ordered Sn1.5Ge3.5C (space group Cm); r²SCAN; a: 14.39 Å; lattice parameter b: 3.889 Å; unit-cell edge length c: 9.547 Å